Simulation summary

Pt2Cu(001) surface (Cmcm), 7.7 Å thick film
functional: hybrid DFT (HSE06)
density of states within about 0.2 eV of the Fermi energy: 0.456 states/eV per atom

HfW2RuO8(010) surface (Cmm2), 10.3 Å thick film
functional: DFT (r2SCAN)
density of states within about 0.2 eV of the Fermi energy: 0.369 states/eV per atom

Ti2MoCu(110) surface (P4/mmm), 8.9 Å thick film
functional: r2SCAN+SOC
density of states within about 0.2 eV of the Fermi energy: 0.962 states/eV per atom

Nb2IrPd, (110) film, about 8 Å thick
functional: vdW-DF2
density of states within about 0.2 eV of the Fermi energy: 0.926 states/eV per atom

Cu2In2Sb(100) surface (C2/m), 17.2 Å thick film
functional: DFT (LDA)
density of states within about 0.2 eV of the Fermi energy: 0.383 states/eV per atom

L10 VPt(101) surface, 6.6 Å thick film
functional: hybrid DFT (HSE06)
density of states within about 0.2 eV of the Fermi energy: 0.786 states/eV per atom

WCrB (Immm), (100) surface, 9.1 Å film
functional: optB86b-vdW
density of states within about 0.2 eV of the Fermi energy: 0.692 states/eV per atom

La2RuFeSi4(010) surface (Amm2), 4.2 Å thick film
functional: DFT (r2SCAN)
density of states within about 0.2 eV of the Fermi energy: 0.604 states/eV per atom

Mn2AuN (R-3m)
functional: hybrid DFT (HSE06)
density of states within about 0.2 eV of the Fermi energy: 0.424 states/eV per atom
spin polarization near EF: 10.14 %
largest atomic spin magnetic moment: 3.215 μ_B

Co2AgCu(11-20) surface (R3m), 5.2 Å thick film
functional: r2SCAN+rVV10
density of states within about 0.2 eV of the Fermi energy: 0.602 states/eV per atom
spin polarization near EF: -44.34 %
largest atomic spin magnetic moment: 2.120 μ_B

MnSn (P6/mmm)
functional: DFT (r2SCAN)
density of states within about 0.2 eV of the Fermi energy: 0.497 states/eV per atom
spin polarization near EF: -12.15 %
largest atomic spin magnetic moment: 2.828 μ_B

Sc4TiN4(100) surface (I4/m), 13.9 Å thick film
functional: DFT-PBEsol
density of states within about 0.2 eV of the Fermi energy: 0.450 states/eV per atom